Within LAK on r²SCAN geometries, a Ga atom (bonded to 4 O; 2.56 Å from the defect) at interstitial H (charge -1; as a hydroxyl; nearest metals Zn at 2.5 Å, Ga at 2.6 Å, Ga at 2.6 Å, Zn at 2.7 Å and In at 3.0 Å) in amorphous InGaZnO4 (remark: such values missed their lab check; a learned potential made the glass; it may ionize in a larger cell; metals trap two of the electrons, and in HSE06 such forms are almost never as stable as charge +1; includes a lasting rearrangement of the glass) is found to have a quadrupole coupling C_Q of ⁷¹Ga of 8.0 MHz.